Mn<sub>2</sub>CoSn (space group F-43m), +1% isotropic strain within the (111) plane by PBEsol+DMFT -> calculated band-gap energy 0.00 eV